DFT-HSE06 run on CdAl4As4S (R3m, rhombohedral) finished: magnetization M = 0.00 μB per atom
DFT-r2SCAN run on Ti5Re4Zn (P4/mmm, tetragonal) finished: magnetization M = 0.00 μB per atom
DFT-r2SCAN run on Gd3ScO (Pm-3m, cubic) finished: magnetization M = 0.00 μB per atom
DFT-r2SCAN run on CaLu2S4 (Pnma) finished: magnetization M = 0.00 μB per atom
r²SCAN+rVV10 run on Cu2ZnGeTe2Se2 (C2) finished: magnetization M = 0.00 μB per atom
r²SCAN+rVV10 run on NaAlI4 (sodium tetraiodoaluminate) (Pnma, orthorhombic) finished: magnetization M = 0.00 μB per atom
DFT-r2SCAN run on Ru3Rh2 (P21/m, monoclinic) finished: magnetization M = 0.00 μB per atom
DFT-r2SCAN run on Hf2TcOs (Fm-3m, cubic) finished: magnetization M = 0.00 μB per atom
DFT-r2SCAN run on Zr5NiGe3 (P63/mcm, hexagonal) finished: magnetization M = 0.00 μB per atom
DFT-PBEsol run on Ti3SiC2 (P63/mmc) finished: magnetization M = 0.00 μB per atom
r²SCAN+rVV10 run on In2Te3 (indium(III) telluride) (P-3m1, trigonal) finished: magnetization M = 0.00 μB per atom
DFT-r2SCAN run on Ti3Al7 (Cmmm, orthorhombic) finished: magnetization M = 0.00 μB per atom
DFT-r2SCAN run on PtB (platinum monoboride) (R-3m, rhombohedral) finished: magnetization M = 0.00 μB per atom
r²SCAN+rVV10 run on KBS2 (potassium metathioborate) (R-3c, rhombohedral) finished: magnetization M = 0.00 μB per atom
HSEsol run on spinel zinc indate finished: magnetization M = 0.00 μB per atom
r²SCAN+rVV10 run on VCl3·6H2O (P21/c, monoclinic) (remark: the magnetic order is undecided) finished: magnetization M = 0.09 μB per atom